Computed values

According to PET-OMat-S (machine-learned potential), ZrRhPdPt (space group Pmmm) has a V/N of 16 Å3/atom.